{"compound": "TbNb4S8", "space_group": "P63/mmc", "method": "r2SCAN meta-GGA", "bulk elastic modulus [GPa]": 77}